First-principles data

Calculations on CeAgCd2 [Pm-3m] with SevenNet-0 (machine-learned potential) yield an E<sub>f</sub> of -0.15 eV atom⁻¹.
Calculations on Pb2ZrSnO6 [Pmm2] with r2SCAN+rVV10 (remark: doubtful: it includes the strain energy of another functional's geometry) yield an E<sub>f</sub> of -2.21 eV atom⁻¹.
With RPA@r2SCAN, we obtain for V<sub>3</sub>Mo<sub>2</sub> [R-3m] an E<sub>f</sub> of -0.10 eV atom⁻¹.
With DFT (PBEsol), we obtain for WPt<sub>2</sub>Se<sub>4</sub>STe [Cm] an E<sub>f</sub> of -0.27 eV atom⁻¹.
With SOGGA, we obtain for Co2Cu3Al3 [Pmmm] (remark: doubtful: it includes the strain energy of another functional's geometry) an E<sub>f</sub> of -0.22 eV atom⁻¹.
With DFT (PBEsol), we obtain for PbFe<sub>2</sub>F<sub>6</sub> [P-31m] an E<sub>f</sub> of -2.00 eV atom⁻¹.
With hybrid DFT (HSE06), we obtain for Pb2Si3O8 [C2/m] an E<sub>f</sub> of -2.28 eV atom⁻¹.
With RPA@r2SCAN, we obtain for PbGeSO6 [P312] an E<sub>f</sub> of -1.29 eV atom⁻¹.